DFT results

GaKSSe [C2/m]; SCAN+rVV10; electron effective mass 0.94 mₑ
SnMnSr2O6 [I4/m], (001) in-plane biaxial strain of +2.4%; LDA+U; largest local magnetic moment (spin contribution) 2.875 μB